Calculated properties

- Fe13Pt3(013) slab in Amm2: r2SCAN surface energy per unit area 2.3 J m⁻²
- T2-Nb5SiB2(105) slab: r2SCAN surface energy per unit area 3.0 J m⁻²
- Ni2CoSe4(40-1) slab in Cm: r2SCAN+rVV10 surface energy per unit area 0.7 J m⁻²
- pirquitasite (Ag2ZnSnS4) in I-4, (211) face: r2SCAN surface energy per unit area 0.5 J m⁻²
- LiRuF6(2-1-16) slab in R-3: r2SCAN surface energy per unit area 0.2 J m⁻²
- AgZnInTe3 in I-42d, (001) surface: r2SCAN+rVV10 surface energy per unit area 0.5 J m⁻²
- Zn3Hf2O7(111) slab in Cmc21: r2SCAN surface energy per unit area 1.3 J m⁻²
- ZrCoGe(101) slab in Pnma: r2SCAN surface energy per unit area 1.7 J m⁻²
- Sr4CaO5(310) slab in I4/m: r2SCAN surface energy per unit area 0.6 J m⁻²
- Cd6RhO8(111) slab in Fm-3m: r2SCAN surface energy per unit area 1.2 J m⁻²
- LaAg2Sb2 in Cmcm, (150) surface: r2SCAN+rVV10 surface energy per unit area 0.9 J m⁻²
- Li2SrMg2(0001) slab in R-3m: r2SCAN (remark: perhaps lowered by a distortion) surface energy per unit area 0.6 J m⁻²
- antiperovskite Er3InN(110) slab: PBEsol surface energy per unit area 1.6 J m⁻²
- SrLa2Ga6(0001) slab in P6/mmm: r2SCAN surface energy per unit area 1.0 J m⁻²
- Ho5SiS5(101) slab in C2/m: r2SCAN surface energy per unit area 0.7 J m⁻²
- LaNiIn4(112) slab in Cmcm, no spin: r2SCAN surface energy per unit area 0.8 J m⁻²
- MgO(100) slab in Pm-3m: r2SCAN surface energy per unit area 0.7 J m⁻² [measured: MgO (Fm-3m): surface energy = 1.2 J/m² ((100) face, fracture energy, fracture experiments)]
- ThHf2Co9(02-21) slab in R-3m: r2SCAN surface energy per unit area 2.1 J m⁻²
- Ni2MnIn in Fm-3m, (221) surface: r2SCAN surface energy per unit area 1.7 J m⁻²
- Zr2NiSi(100) slab in P21/m, no spin: r2SCAN surface energy per unit area 1.5 J m⁻²
- Bi2MnScO6(010) slab in P-1: r2SCAN surface energy per unit area 0.8 J m⁻²
- ErNiSn in Pnma, (210) surface, no spin: r2SCAN surface energy per unit area 1.3 J m⁻²
- GdNiO2(11-1) slab in C2/m: r2SCAN+U surface energy per unit area 0.8 J m⁻²
- Nb5Ge3C(0001) slab in P63/mcm: r2SCAN surface energy per unit area 2.1 J m⁻²
- orthorhombic perovskite CaIrO3(121) slab: r2SCAN surface energy per unit area 1.5 J m⁻²
- epsilon-FeSi in P213, (111) surface: r2SCAN surface energy per unit area 2.2 J m⁻²
- K2CuCl5 in I4mm, (112) surface: r2SCAN+rVV10 (remark: may be polar) surface energy per unit area 0.2 J m⁻²
- Dy6Ni2Ga(101) slab in Immm, no spin: r2SCAN surface energy per unit area 1.1 J m⁻²
- AgCuHgSiSe4(001) slab in I-4: r2SCAN (remark: may be polar) surface energy per unit area 0.9 J m⁻²
- Th5AsS4(011) slab in Immm: r2SCAN surface energy per unit area 1.1 J m⁻²
- Tb2CTe(10-10) slab in P63/mmc: r2SCAN surface energy per unit area 0.8 J m⁻²
- Cu2ZnSnTe2Se2(20-1) slab in P1: r2SCAN (remark: may be polar) surface energy per unit area 0.4 J m⁻²